Calculated properties

Q: What does OFR2 give for CdLaZn4 (P4/mmm, No. 123)?
A: The volume per atom is 19 Å³ per atom.

Q: What does r2SCAN give for Ga2CdO4 (P-42m, No. 111) (-1.2% biaxial strain in the (001) plane)?
A: The a-axis length is 4.284 Å, the unit-cell edge length c is 5.289 Å, the mass density is 5.403 g/cm³, the average nearest-neighbor distance is 1.897 Å, the shortest O–neighbor distance in the first coordination shell is 1.848 Å and the d_max from O to its first coordination shell is 1.848 Å.
When unstrained Ga2CdO4 (spinel, Fd-3m) is measured, the density is 6.62 g/cm³ (X-ray density).

Q: What does r2SCAN give for AlNi2Ti (P4/mmm, No. 123)?
A: The E_form is -0.5 eV atom⁻¹.

Q: What does HSE06 give for AlTaY (P4/nmm, No. 129)?
A: The density of states N(E) averaged over approximately EF ± 0.2 eV is 0.408 states/eV per atom.

Task: estimate the r²SCAN+D3(BJ) result for Bi4Se3 (R-3m, No. 166) (on the lattice of Sb4Se3) (remark: without LO-TO splitting).
Answer: maximum zone-center phonon frequency (no LO-TO splitting) 185 1/cm

Task: estimate the PBEsol result for Ga2PdCaSi (I4mm, No. 107).
Answer: E_form -0.6 eV atom⁻¹

Task: estimate the r2SCAN result for Ca5SrAs3At3 (Cm, No. 8) (at 6 GPa).
Answer: frequency of the lowest Γ-point optical mode (negative values denote imaginary frequencies) 60.64 1/cm, average high-frequency dielectric constant 6.430 and n∞ (orientational average) 2.536

Task: estimate the PBEsol result for TiVGe4 (C2/m, No. 12) (remark: without LO-TO splitting).
Answer: maximum zone-center phonon frequency (no LO-TO splitting) 263 1/cm

Task: estimate the MACE-MPA-0 (machine-learned potential) result for W3Ta4 (I4/mmm, No. 139).
Answer: frequency of the lowest Γ-point optical mode (negative values denote imaginary frequencies) 59.20 1/cm

Q: What does PBEsol give for HgGeF6 (R-3m, No. 166) (on the lattice of HgHfF6)?
A: The average nearest-neighbor distance is 1.900 Å and the average distance from the Ge site to its 6 nearest neighbors is 1.833 Å.

Q: What does evGW0@r²SCAN give for MoV2O8 (Cmm2, No. 35)?
A: The calculated electronic band gap is 2.5 eV.

Task: estimate the PET-OMat-S (machine-learned potential) result for Zn3Cd2SSe4 (R3m, No. 160) (remark: without LO-TO splitting).
Answer: maximum zone-center phonon frequency (no LO-TO splitting) 299 1/cm